Computed values

- subsurface hydrogen occupying an interstitial position in Mo(100), H coverage 10.1 atoms/nm² (8 per cell), most weakly bound atom at its most stable site 2.15–4.3 Å below the surface, the rest staying adsorbed: BEEF-vdW on rescaled rev-vdW-DF2 geometries (remark: the same calculation in rev-vdW-DF2 missed its lab check on pure metals) energy relative to H on the surface 1.07 eV